DFT-PBEsol run on MoRh2 (space group Pnma), (001) surface, 4.1 Å film finished: DOS near E_F (about ±0.2 eV) = 1.071 states/eV per atom
DFT-HSE06 run on Sc2RhGeSi (space group C2/m), (010) surface, 8.0 Å film finished: DOS near E_F (about ±0.2 eV) = 0.584 states/eV per atom
r²SCAN+rVV10 run on HfNbMnCo (space group F-43m), (110) surface, 8.7 Å film finished: DOS near E_F (about ±0.2 eV) = 0.691 states/eV per atom, spin polarization ratio near the Fermi energy = -0.67 %, maximum spin magnetic moment on a single atom = 3.600 μ_B
r²SCAN+rVV10 run on Co2La6Pd (space group P-31m), (11-20)-oriented surface, slab thickness = 3.5 Å (remark: doubtful) finished: DOS near E_F (about ±0.2 eV) = 1.157 states/eV per atom
HSEsol run on Al2BaSr (space group Cmcm), (110)-oriented surface, slab thickness = 8.8 Å finished: DOS near E_F (about ±0.2 eV) = 0.797 states/eV per atom
DFT-HSE06 run on Ga3MnNi2 (space group P4/mmm), (110)-oriented surface, slab thickness = 7.7 Å (remark: doubtful) finished: DOS near E_F (about ±0.2 eV) = 0.309 states/eV per atom
DFT-PBEsol run on AgAlCo2 (space group P3m1), (11-20)-oriented surface, slab thickness = 6.7 Å finished: DOS near E_F (about ±0.2 eV) = 0.781 states/eV per atom, spin polarization ratio near the Fermi energy = -49.72 %, maximum spin magnetic moment on a single atom = 1.887 μ_B
OFR2 run on Bi2Hg (space group P-3m1) finished: DOS near E_F (about ±0.2 eV) = 0.275 states/eV per atom
r²SCAN+rVV10 run on CoIrNi2Sc4 (space group R-3m), (11-20)-oriented surface, slab thickness = 11.1 Å finished: DOS near E_F (about ±0.2 eV) = 0.576 states/eV per atom
MGGAC run on AlSe8W4 (space group F-43m), (001)-oriented surface, slab thickness = 15.2 Å finished: DOS near E_F (about ±0.2 eV) = 0.433 states/eV per atom
WC run on AgIr2Mg3, slab model of the (110) surface, approximately 11 Å thick, indexed in the ordered unit cell, with Au on the outermost Ag sites finished: DOS near E_F (about ±0.2 eV) = 0.471 states/eV per atom
r²SCAN+SOC run on C3Hf4 (space group R-3m), (11-20)-oriented surface, slab thickness = 4.9 Å finished: DOS near E_F (about ±0.2 eV) = 0.562 states/eV per atom
DFT (LDA) run on AlAu2, slab model of the (001) surface, thickness: approx. 11 Å finished: DOS near E_F (about ±0.2 eV) = 0.306 states/eV per atom
r²SCAN+SOC run on HfN4Ti7 (space group Imm2), (010)-oriented surface, slab thickness = 6.9 Å finished: DOS near E_F (about ±0.2 eV) = 0.739 states/eV per atom
DFT-r2SCAN run on Mg2CuAl, (0001) film, about 13 Å thick (on the ordered crystal's own axes), with Ca for the outermost Mg finished: DOS near E_F (about ±0.2 eV) = 0.492 states/eV per atom
MS-B86bl run on CuFePd3 (space group Cmcm) finished: DOS near E_F (about ±0.2 eV) = 0.516 states/eV per atom, spin polarization ratio near the Fermi energy = -39.90 %, maximum spin magnetic moment on a single atom = 3.377 μ_B
DFT-r2SCAN run on Co3Ir2 (space group I4/mmm) finished: DOS near E_F (about ±0.2 eV) = 1.065 states/eV per atom, spin polarization ratio near the Fermi energy = -44.20 %, maximum spin magnetic moment on a single atom = 2.068 μ_B
DFT-HSE06 run on Nb3W (space group R-3m), (0001)-oriented surface, slab thickness = 3.7 Å finished: DOS near E_F (about ±0.2 eV) = 0.738 states/eV per atom
HSEsol run on Co2Pd (space group P-62m) (remark: doubtful: the cells may be in different spin or electronic states, so their differences needn't come from the stated change) finished: DOS near E_F (about ±0.2 eV) = 0.365 states/eV per atom, spin polarization ratio near the Fermi energy = -40.44 %, maximum spin magnetic moment on a single atom = 2.177 μ_B
HISS run on Ag2Al (space group P21/m), (010) surface, 6.0 Å film finished: DOS near E_F (about ±0.2 eV) = 0.238 states/eV per atom
r²SCAN+D3(BJ)-ATM run on Ba6F2NO3 (space group C2/m), (010)-oriented surface, slab thickness = 5.9 Å finished: DOS near E_F (about ±0.2 eV) = 0.340 states/eV per atom
DFT-HSE06 run on HfAuCuIn, (110) film, about 9 Å thick, with Zn for the outermost Cu finished: DOS near E_F (about ±0.2 eV) = 0.217 states/eV per atom
DFT-HSE06 run on GaNi2Zr, slab model of the (110) surface, about 8 Å thick, with germanium in place of the outermost gallium finished: DOS near E_F (about ±0.2 eV) = 0.456 states/eV per atom
DFT-PBEsol run on MgNSc2 (space group P6_3/mmc), (11-20)-oriented surface, slab thickness = 8.0 Å finished: DOS near E_F (about ±0.2 eV) = 0.993 states/eV per atom